DFT results

## half-Heusler MnCoSb [F-43m], (110) surface plane, 10.3 Å film
PBE results
electron work function: 4.5 eV

## rhombohedral ZnGeN2 [R-3m], (10-10) surface plane, 3.5 Å film
PBEsol results
electron work function: 5.2 eV

## delta′-NbN, (11-20) surface plane, 8.9 Å film
PBE results
electron work function: 3.9 eV
experimental value: NbN (phase not stated): work function = 3.92 eV

## tetragonal Co3Cu [I4/mmm], (100) surface plane, 7.0 Å film
revPBE results
electron work function: 3.9 eV

## orthorhombic CuSn3O4 [Pmm2], ultrathin sheet, 2 layers
r²SCAN+rVV10 results
remark: doubtful
electron work function: 4.9 eV

## 6R-CaSi2 [R-3m], (11-20) surface plane, 7.8 Å film
r²SCAN results
electron work function: 3.6 eV

## ZrTiSi2 [Pmn21], (100) surface, 5.6 Å film
PBE results
electron work function: 3.9 eV

## IrAl3 [Pm-3m], (111) surface, 11.1 Å film
revPBE results
electron work function: 4.5 eV